First-principles data

the reaction SiH(CH3)3* → SiH(CH3)2* + CH3* on Co(0001) was studied in harmonic transition-state theory on RPBE//rev-vdW-DF2 (remark: it probably has a faster way to split; the reactant is unbound in this method, so this means little), where its log10 of the forward rate constant in s⁻¹ (200 °C) equals -10.4, its log10 of the forward rate constant in s⁻¹ (300 °C) equals -6.7 and its log10 of the forward rate constant in s⁻¹ (400 °C) equals -4.1.
The reaction SiH3Cl(g) → SiH3* + Cl* (dissociative adsorption; SiH3 goes to the Ge atom and Cl to the Si atom) at the two atoms of one dimer (bare Si and bare Ge) on otherwise H-terminated Si(001)-(2×1) (lateral cell area of 2.36 nm²) was studied in RPBE//r2SCAN+rVV10 (remark: not checked against measurements), where its adsorption energy before reaction (negative if bound) equals 0.07 eV and its reaction energy (from the separated reactants to the product) equals -1.45 eV.
Within r2SCAN, amorphous indium gallium zinc oxide (In:Ga:Zn = 2:1:1 in atomic ratio) with interstitial oxygen (at a site where it rests at charge 0 as a peroxide ion, with O bonded to Zn at 2.09 Å, Zn at 2.13 Å, In at 2.36 Å, and O bonded to Ga at 1.95 Å, Zn at 2.08 Å, In at 2.36 Å, Fermi level at the conduction band minimum, against ½O2) (remark: a learned potential made the glass; not checked against measurements, and a related check on crystals missed; one site in one model; includes a lasting rearrangement of the glass) is found to have a formation energy (charge -2) of -0.76 eV.
Within RPBE//rev-vdW-DF2, the reaction of MoF6(g) with 3 H2(g) to give Mo(s) and 6 HF(g) (remark: this method missed its lab check, putting depositions too far uphill) is found to have an electronic reaction energy of 1.14 eV, a reaction free energy with each gas at 1 bar (200 °C) of -0.07 eV, a reaction free energy with each gas at 1 bar (300 °C) of -0.39 eV and a reaction free energy with each gas at 1 bar (400 °C) of -0.71 eV.
Within r2SCAN+rVV10, Nb impurity replacing Hf at the 180° DW on (100) in the polar o-phase (Pca2_1) of HfO2 (same tetragonal distortion in both domains, no polar-layer offset, q = +1, defect at nonpolar parent coordinates (0, 0, 0), 51 Å² of DW per defect) (remark: not checked against measurements; uncorrected for its images' field, which can attract the wall) is found to have a size of its energy difference between the two domains of 0.004 eV.
Within RPBE on r2SCAN+rVV10 geometries, Sr/1H-WS2 monolayer with one upper-face S monovacancy (one Sr atom, no substrate) (remark: the same calculation in r2SCAN+rVV10 missed its lab check) is found to have a binding energy (at its deepest site, against the free atom, positive if bound) of 2.52 eV, an energy relative to the free atom (at the transition state for passing through) of 7.87 eV, an energy relative to an adatom on the pristine sheet (at its deepest site) of -2.29 eV and an energy relative to an adatom on the pristine sheet (at the transition state for passing through) of 8.10 eV.
Within HSE06 at r2SCAN's lattice, C on Si's site next to N on C's site in 4H-SiC (P63mc) (4H polytype, charge +1, Cs symmetry, local vibrational mode: the 3rd highest of 3, mostly of atoms other than the defect's C and N, in a phonon gap) (remark: its lab check passed, but had no case like this) is found to have a harmonic wavenumber of 648 cm-1.
Within transition-state theory on ωB97M-V//r2SCAN+rVV10, the reaction OH* + Hthd → thd* + H2O (Hthd = 2,2,6,6-tetramethyl-3,5-heptanedione (enol)) on amorphous SiO2 with 4.1 OH per nm² (1.45 nm² cell, gas at 10 Pa) (remark: r2SCAN+rVV10 missed its lab check on sticking probabilities; one patch of a glass that a learned potential made; the slab has a lower form) is found to have a Arrhenius activation energy of the reaction from the adsorbed state (250 °C) of 1.25 eV, a log10 of the rate constant of the reaction from the adsorbed state in s⁻¹ (250 °C) of -0.1, a log10 of the reverse rate constant in s⁻¹ (250 °C) of 5.4 and a log10 of the reaction probability per collision (250 °C) of -7.0.
the gas-phase dissociation TaCl4(SMe) → TaCl4 + SMe was studied in ωB97M-V//ωB97X-D3(BJ) (remark: not checked against measurements), where its bond dissociation energy at 0 K equals 2.60 eV.
Within LC-ωPBE-D3(BJ)/SMD//B3LYP-D4, the aqueous cleavage of the Si-O bond of SiF3-OSi(OH)F2 (a cluster model of SiO2) by OH⁻ (3 further explicit waters, etchant at 1 mol/L, associative path) (remark: this method missed its lab check; no saddle was found, so a constrained structure stands in for it) is found to have a Gibbs energy of the first transition state relative to the separated reactants (Si-O forms, 25 °C) of -35.0 kJ/mol.
The reaction O-H* + Hf(MeCp)2Me(OMe) → O-Hf(MeCp)2(OMe)* + CH4 (Hf(MeCp)2Me(OMe) = methoxo(methyl)bis(methylcyclopentadienyl)hafnium) at a full inhibitor layer of (dimethylamino)trimethylsilane (bound by SiMe3(NMe2) + H* → SiC3H9* + C2H7N; 2.5 per nm²), less one molecule per cell, on a-HfO2 slab with 6.7 surface OH per nm² (slab cell with a surface area of 1.19 nm²) was studied in rev-vdW-DF2//r2SCAN+rVV10 (remark: not checked against measurements; a spectator ligand has slipped on or left its metal; one patch of a glass that a learned potential made; the separated products may be too high), where its reaction energy (from the separated reactants to the separated products) equals -0.92 eV.
SiHF(ads) → SiH(ads) + F(ads) on NiSi(111) with mixed Ni/Si termination was studied in rev-vdW-DF2 (remark: this method missed its lab check; the surface itself rearranges), where its activation barrier from the adsorbed reactant equals 0.36 eV.
An O atom (bonded to 3 In and 1 Ga; 3.09 Å from the defect) at interstitial H (charge -1; as a hydroxyl; nearest metals Ga at 2.6 Å, In at 2.6 Å, Ga at 2.6 Å, In at 2.7 Å and Ga at 3.1 Å) in amorphous indium gallium zinc oxide with an atomic ratio of In:Ga:Zn = 2:2:1 was studied in r2SCAN (remark: such values missed their lab check; a learned potential made the glass; it may ionize in a larger cell; metals trap two of the electrons, and in HSE06 such forms are almost never as stable as charge +1), where its quadrupole coupling C_Q of ¹⁷O equals 2.44 MHz and its field-gradient asymmetry η equals 0.66.
Within transition-state theory on optB88-vdW//r2SCAN+rVV10, the reaction Ru(tmm)(CO)3 → Ru(tmm)(CO)2* + CO* (Ru(tmm)(CO)3 = tricarbonyl(trimethylenemethane)ruthenium) at a full inhibitor layer of butylphosphonic acid (bound by BuPO3H2 → PC4H10O3* + ½ H2; 5.7 per nm²) on clean Ru(0001) surface (cell footprint 1.57 nm², gas pressure set to 10 Pa) (remark: not checked against measurements; a structure isn't fully relaxed; a surface atom is drawn up, over an unknown barrier; from a constrained structure, not a true saddle; other bonds change too; the reference layer relaxed to a lower form; with estimated vibrations) is found to have a Arrhenius activation energy of the reaction from the adsorbed state (250 °C) of 5.51 eV, a log10 of the rate constant of the reaction from the adsorbed state in s⁻¹ (250 °C) of -40.6 and a log10 of the reaction probability per collision (250 °C) of -53.1.
Within harmonic transition-state theory on optB88-vdW//rev-vdW-DF2, the dissociation of Al(N(CH3)2)Cl* into AlCl* and N(CH3)2* on Al/Co-terminated CoAl(110) (remark: the same calculation in rev-vdW-DF2 missed its lab check on barriers) is found to have a log10 of the forward rate constant in s⁻¹ (200 °C) of 6.0, a log10 of the forward rate constant in s⁻¹ (300 °C) of 7.2, a log10 of the forward rate constant in s⁻¹ (400 °C) of 7.9 and a log10 of the backward rate constant in s⁻¹ (300 °C, per site at unit coverages) of 9.6.
The etch step (*Si)Si(OH)3 + H2O(g) → *SiH + Si(OH)4(g) (H2O breaking the last Si-Si back bond) on Si(111), with one H on each top Si atom (1.15 nm² cell) was studied in transition-state theory on HSE06-D3(BJ)//r2SCAN+rVV10 (remark: r2SCAN+rVV10 missed its lab check on barriers; the reference surface relaxed to a lower form), where its log10 of the rate of crossing the barrier in s⁻¹ (from the gas at 1 Torr, per free site, 25 °C) equals -14.5, its log10 of the rate of crossing the barrier in s⁻¹ (from the gas at 1 Torr, per free site, 250 °C) equals -7.5, its log10 of the rate of crossing the barrier in s⁻¹ (from the gas at 1 Torr, per free site, 600 °C) equals -3.7, its log10 of the rate constant of crossing the barrier in s⁻¹ (from the adsorbed state, 25 °C) equals -10.6, its log10 of the rate constant of crossing the barrier in s⁻¹ (from the adsorbed state, 250 °C) equals -0.8 and its log10 of the rate constant of crossing the barrier in s⁻¹ (from the adsorbed state, 600 °C) equals 4.4.
anatase-type TiO2 doped with 2 Ti-site Sc and 2 O-site F per 8 formula units (energetically most favorable arrangement found, stress-free cell (C2/m)) was studied in r2SCAN+rVV10 (remark: not checked against measurements), where its mean bond length of Sc equals 2.069 Å, its effective coordination number of Sc equals 5.9, its mean bond length of Ti equals 1.929 Å and its effective coordination number of Ti equals 5.6.
gaseous Al(PH3) (name: (phosphine)aluminium) was studied in ωB97X-D3(BJ), where its zero-point energy equals 0.697 eV, its lowest harmonic wavenumber equals 211 cm-1 and its highest harmonic wavenumber equals 2491 cm-1.
Cl at an interstitial site in platinum (Fm-3m) (lowest-energy site, Cl coordinated by 4 Pt) was studied in r2SCAN (remark: run without spin, though r2SCAN would give the crystal moments), where its Bader charge of Cl equals -0.16 e and its Bader volume of Cl equals 11.4 Å³.
Within LAK ΔSCF on r2SCAN geometries, an In atom (neighbours O at 2.08, 2.15, 2.16, 2.24, 2.25 and 2.31 Å; nearest metal In at 3.17 Å) in non-crystalline In-Ga oxide of metal composition In:Ga = 1:1 (quenched, defect-free, sample ID 3) (remark: not checked against measurements; a learned potential made the glass) is found to have a core-level In 3d binding-energy shift (relative to its element's mean in the defect-free film) of -0.13 eV.
interfacial Cl in coherently matched Rh(111)/Ru(0001) (solute coverage 1 atom per 0.75 nm², 1:1 coincidence cell, 0° rotation, Ru strained -0.6% and -0.6%) was studied in r2SCAN (remark: not checked against measurements; an idealized interface, with no sites tried inside the Ru; the host has moments that may be an artifact; the conductor would break within itself first), where its free-surface segregation energy from a substitutional site in bulk Rh (negative if bound) (solute on the Ru fracture surface) equals -5.28 eV.
the aqueous cleavage of the Si-N bond of Si(NH2)3-NHSiH3 (a cluster model of silicon nitride) by water (3 further explicit waters, in pure water, associative path) was studied in ωB97M-V/SMD//B3LYP-D4 (remark: this method missed its lab check; ωB97M-V's Si-N barriers are far below those from measured etch rates), where its gas-phase electronic part of the Gibbs energy barrier at 25 °C equals 32.2 kJ/mol, its continuum solvation part of the Gibbs energy barrier at 25 °C equals -2.7 kJ/mol, its zero-point part of the Gibbs energy barrier at 25 °C equals 4.0 kJ/mol, its thermal enthalpy part of the Gibbs energy barrier at 25 °C equals -0.8 kJ/mol and its entropic (-TΔS) part of the Gibbs energy barrier at 25 °C equals 44.3 kJ/mol.
Within r2SCAN+rVV10, a shorted capacitor of tetragonal (P4mm) PbTiO3 (001) between RuO2-ended SrRuO3(001) electrodes (17 cation planes thick, ending in PbO, cubic perovskite SrRuO3 strained to fit the film, abrupt single-domain model, with Ba in place of all the outermost cations at its top interface) (remark: not checked against measurements) is found to have an energy difference between the polarities (polarized up minus down) of -0.03 J/m².
the intermediate in the aqueous cleavage of the Si-C bond of Si(OH)3-CH2OH (a cluster model of a low-k film, as made or after a plasma) by OH⁻ (3 further explicit waters, etchant at 1 mol/L, associative path; at this point: adduct) was studied in B3LYP-D4/C-PCM, where its Si-C distance (bond to the leaving group) equals 1.909 Å.